First-principles data

compound, symmetry, theory, result
intermetallic Sc2HfGa, P4/mmm, r²SCAN, Sc 3d contribution to N(E_F) in states per eV per Sc atom 0.93; Hf 5d contribution to N(E_F) in states per eV per Hf atom 0.98; Ga 4s contribution to N(E_F) in states per eV per Ga atom 0.023; Ga 4p contribution to N(E_F) in states per eV per Ga atom 0.29
intermetallic Y4NiAg, F-43m, r²SCAN, Y 4d contribution to N(E_F) in states per eV per Y atom 0.93; Ni 3d contribution to N(E_F) in states per eV per Ni atom 0.16; Ag 4d contribution to N(E_F) in states per eV per Ag atom 0.046
intermetallic Ba2AgZn4Ga3, P-4m2, r²SCAN, Ba 5d contribution to N(E_F) in states per eV per Ba atom 0.58; Ag 4d contribution to N(E_F) in states per eV per Ag atom 0.038; Zn 3d contribution to N(E_F) in states per eV per Zn atom 0.011; Ga 4s contribution to N(E_F) in states per eV per Ga atom 0.033; Ga 4p contribution to N(E_F) in states per eV per Ga atom 0.59
ErWC2 (erbium tungsten carbide), Pnma, r²SCAN, Er 5d contribution to N(E_F) in states per eV per Er atom 0.27; W 5d contribution to N(E_F) in states per eV per W atom 0.48; C 2p contribution to N(E_F) in states per eV per C atom 0.16